First-principles data

[TASK on r2SCAN geometries] beryllium-doped 4H-SiC (P6_3mc) containing 1.3×10²¹ cm⁻³ of substitutional Be_C (2.78% of that sublattice), uncharged dopants in a regular array, each on a quasi-cubic site next to 4 silicon atoms, r2SCAN lattice as before doping, 3m symmetry at the dopant, SOC ignored (remark: not checked against measurements; another form is close in energy, and other methods may prefer it; the valence band edge is ill-defined): calculated mean energy of the lowest majority-channel dopant-induced gap band relative to the valence-band maximum = 0.17 eV, calculated low-energy edge of the first majority-channel impurity band in the forbidden gap, referenced to the valence band edge = -0.19 eV, calculated maximum energy of the lowest majority-spin defect band in the gap above the valence band edge = 0.66 eV, filling of the lowest majority-spin dopant-induced band inside the gap = 100 %, Be weight of the lowest majority-spin impurity band in the band gap = 24 %, Be-neighbor share of the lowest majority-spin in-gap impurity band = 28 %